interstitial F at the asymmetric 52.2° grain boundary (3 -4 0)/(2 -11 10) (Σ75) in bcc Mo, site ranked 2 of 129 from the most stable by a learned potential, 0.67 solute atoms per nm² | r²SCAN + Landauer transport (remark: this method missed its lab check on pure metals' clean boundaries) | solute-induced increase in specific grain boundary resistance 0.038 fΩ m² | specific resistance (resistance × area) 0.983 fΩ m² | mean electron reflection probability for incidence from the (3 4̄ 0) grain 54.0 % | mean electron reflection probability for incidence from the (2 1̄1 10) grain 53.3 % | area-normalized Landauer conductance 0.5458 ×10¹⁵ S/m²
interstitial O atom at the asymmetric 53° (12 -10 -2 3)/(-4 -6 10 13) GB in hcp Ru, site at rank 100 of 161 in descending stability according to a machine-learned interatomic potential, solute atoms per area 0.77 nm⁻² | r²SCAN + Landauer transport (remark: this method missed its lab check on pure metals' clean boundaries) | solute-induced increase in specific grain boundary resistance 0.068 fΩ m² | specific resistance (resistance × area) 0.854 fΩ m² | mean backscattering probability for electrons from the (12 -10 -2 3) grain 54.1 % | mean backscattering probability for electrons from the (-4 -6 10 13) grain 61.0 % | area-normalized Landauer conductance 0.6733 ×10¹⁵ S/m²
Ti at the Σ9 (221)[11̄0] symmetric tilt grain boundary in fcc Cu, on Cu sites, solute coverage 5.21 atoms/nm² | r²SCAN + Landauer transport (remark: this method missed its lab check on pure metals' clean boundaries; the solute changed the boundary's structure; may not be converged) | solute-induced increase in specific grain boundary resistance 0.311 fΩ m² | specific resistance (resistance × area) 0.561 fΩ m² | electron reflection coefficient R (mean) 39.0 % | area-normalized Landauer conductance 0.6958 ×10¹⁵ S/m²